First-principles data

trigonal Mg6Rh2Pd (P-3m1, no. 164), substitutional Ag on the Mg site (next to 3 Mg, 1 Pd and 3 Rh), 1/24 substitution; r2SCAN+D3(BJ); density of states within about 0.4 eV of the Fermi level: 0.288 states/eV per atom
Sc2ZrAl6 (P6/mmm), (10-10) surface, 19.9 Å film; DFT-PBEsol; calculated band gap: 0.00 eV